Computed values

At the r²SCAN+D3(BJ) level, a neutral Nb vacancy defect in NbSeBr₃ (P2/c) (40-atom cell, from the pure elements) shows a defect formation energy of 4.6 eV.

According to HSE06 hybrid DFT, a neutral Co-on-Ni antisite (site 1 of 4) in IrCoNi4Al6 (I4mm) (24-atom cell, from the pure elements) (remark: doubtful: it includes the strain energy of another functional's geometry) has a defect formation energy of -0.9 eV.

According to DFT (PBEsol), a neutral vanadium vacancy defect (next to 8 V) in MoV₃ (Fm-3m) (32-atom cell, V-rich) has a defect formation energy of 2.9 eV.

At the DFT (PBEsol) level, a neutral Sr self-interstitial in Ag₂CaSr (Pmma) (32-atom cell, from the pure elements) shows a defect formation energy of 2.3 eV.